| formula | space group | system | theory | remark | result |
|---|---|---|---|---|---|
| amorphous indium gallium zinc oxide with an atomic ratio of In:Ga:Zn = 1:1:4 | - | 13 non-hydroxyl O atoms (those within 4 Å of the defect) at interstitial H (charge +1; as a hydroxyl; nearest metals Zn at 2.3 Å, Zn at 2.5 Å, Zn at 2.5 Å, In at 2.6 Å and Ga at 2.7 Å) | r2SCAN meta-GGA | not checked against measurements; a learned potential made the glass; without the cell's charged background, about 0.2 eV higher per unit of positive charge | initial-state ⟨E_B(defect) − E_B(no defect)⟩ for the O 1s level of the same atoms -0.01 eV |
| bare Rh(111) | - | surface Rh atom (bonded to 9 Rh, and to 2 C and Ru of the adsorbate; 0.3 Å above the adsorbate-free surface's top heavy atom) beside intact adsorbed Ru(EtCp)2, coverage 1.01 per nm² | PBEsol ΔSCF on r²SCAN+rVV10 geometries | its lab check passed, but had no case like this; partly dissociated, with a bond stretched by over 18% | Fermi-referenced Rh 3d5/2 XPS binding energy calibrated to a single measured peak 307.05 eV; ΔBE(Rh 3d5/2) vs. the substrate peak -0.17 eV |
| the gas-phase reaction ScBr3 → ScBr2 + Br | - | - | CCSD(T)//PBE0-D3(BJ) | not checked against measurements; the program warned about an electronic state | enthalpy of reaction at 298 K 453.0 kJ/mol |
| the reaction Mo(NH2)F4* → Mo(NH)F4* + H* on Mo/N-terminated β-Mo2N(001) | - | - | rev-vdW-DF2 | this method missed its lab check | intrinsic activation energy of the surface step, from the adsorbed reactant 1.23 eV |
| Al(CH3CH(CH2)CH3)2Cl adsorbed on Al-terminated Al3Ta(110) | - | - | rev-vdW-DF2 | a pose with a barely broken bond is lower; some starts fell apart, so it may be short-lived | ZPE change on adsorption -0.03 eV; net adsorbate charge (Bader partitioning of the electron density) -1.06 e; ΔΦ (after minus before adsorption) at one adsorbate per 1.86 nm² -0.14 eV; upper end of the adsorbate's harmonic vibrational spectrum 3003 cm-1 |
| Li+Ga co-substituted rocksalt ZnO (cation-site fractions: 8.33% Li, 8.33% Ga) | - | stress-free, one quasi-random Zn40Li4Ga4O48 cell | r²SCAN+rVV10 | - | effective CN of Zn 5.9; mean Zn bond length 2.119 Å; effective CN of Ga 6.0; mean Ga bond length 2.009 Å; effective CN of Li 5.9; mean Li bond length 2.163 Å |
| amorphous indium gallium zinc oxide with an atomic ratio of In:Ga:Zn = 5:1:3 | - | O atom (bonded to 1 Ga and 2 Zn; 2.44 Å from the defect) at interstitial H (charge -1; as H on metal; nearest metals Zn at 1.7 Å, Zn at 1.8 Å, Zn at 1.9 Å, In at 3.3 Å and In at 3.3 Å) | LAK on r²SCAN geometries | such values missed their lab check; a learned potential made the glass; usually not the lowest form at this charge | ¹⁷O QCC (C_Q) 3.38 MHz |
| beta-Si3N4 | - | Mn atom occupying a Si lattice site (Mn(Si)), charge 0, spin 3/2, about Cs symmetry, nucleus: N with 2 Si at 1.75 Å and 1 Mn at 1.80 Å, 1.8 Å from the atom with the most spin | DD-PBE0 on HSE06 geometries | - | isotropic hyperfine parameter A_iso of ¹⁴N -5.95 MHz; ¹⁴N anisotropic hyperfine constant b (A∥ = a + 2b) -1.09 MHz; quadrupolar coupling constant C_Q for nitrogen-14 -1.77 MHz; Voronoi spin population of the atom -0.026 electrons |
| gas-phase reaction Hf(N(CH3)2)3Cp + SiH3OH → Hf(N(CH3)2)2(OSiH3)Cp + HN(CH3)2 | - | second reactant: a molecular model of a lone silanol, in its smallest model; surface modeled: silica | ωB97M-V//ωB97X-D3(BJ) | not checked against measurements | ΔH_rxn at 298 K -95.1 kJ/mol; reaction free energy ΔG at 100 °C and 1 bar -96.5 kJ/mol; reaction free energy ΔG at 200 °C and 1 bar -96.3 kJ/mol; reaction free energy ΔG at 300 °C and 1 bar -95.9 kJ/mol; reaction free energy ΔG at 400 °C and 1 bar -95.3 kJ/mol |
| ZrO2 | Pca2_1 | C atom occupying an O lattice site (C(O)), on the 4a site with 3 Zr + 1 O neighbours at a mean 2.23 Å | DD-RSH-CAM | - | (4+/3+) CTL above the VBM 3.18 eV; (4+/3+) CTL below the CBM 3.29 eV; (3+/2+) CTL above the VBM 3.66 eV; (3+/2+) CTL below the CBM 2.81 eV; (2+/0) CTL above the VBM 3.67 eV; (2+/0) CTL below the CBM 2.79 eV |
| zinc-blende SiGe | F-43m | Cu interstitial (Cu(i)), an ordered alloy, charge 0, spin 1/2, about Td symmetry, nucleus: Ge with 4 Si at 2.40 to 2.41 Å, 4.86 Å from the atom with the most spin, mean of 4 alike | r²SCAN on HSE06 geometries | probably depends on the cell's size | Voronoi spin population of the atom 0.024 electrons |
| a-SiC:H with 42 at.% H (modeled as Si40C44H60) | - | reaction Si-Si + HF → Si-F + H-Si of one molecule with one Si-Si bond, at one 2.4 Å bond picked for a low transition state, with the attacked Si bonded to 3 C and 1 Si, and the leaving Si to 3 C and 1 Si at angles of 96°, 101° and 118° to the bond | r²SCAN on r²SCAN+rVV10 geometries | the same calculation in r2SCAN+rVV10 missed its lab check on reaction energies; the glass is a bond-switching model | energy of reaction from the separated gas molecule and glass, negative when energetically favored -0.83 eV |
| wurtzite GaN with Mg on 18.8% of the cation sites and compensating vacancies on 6.25% of the N sites | - | stress-free, one quasi-random Ga39Mg9N45 cell | r2SCAN meta-GGA | not checked against measurements | static dielectric tensor component ε_11 = ε_22 at constant strain (3 ∥ c) 9.65; κ_33 (static, fixed strain) 10.64 |
| surface step AlH(CH3)2I* + Cu* ⟶ AlH(CH3)I* + Cu(CH3)* on θ-CuAl2(001) terminated by Al | - | - | rev-vdW-DF2 | this method missed its lab check; the surface itself rearranges; the saddle is only one stage's, and another may be higher; DFT didn't follow the whole path | activation barrier from reactants adsorbed at infinite separation 0.55 eV |
| HfN | Fm-3m | vacancy-mediated migration of Na, on Hf's site, paired with a vacancy of Hf | optB86b-vdW on r²SCAN geometries | the same calculation in r2SCAN missed its lab check | activation energy of diffusion at a fixed vacancy concentration 4.18 eV |
| water-solvated SiH2(OH)-SiH2OH | - | before any attack on the bond shown by the dash | ωB97M-V/SMD//B3LYP-D4 | - | bond order (Wiberg) of the Si–Si linkage to the departing fragment 0.94; central Si atomic charge (IAO) 0.86 e; IAO atomic charge on the departing Si atom 0.82 e; HOMO energy -9.761 eV; LUMO level (possibly a diffuse orbital) 0.737 eV |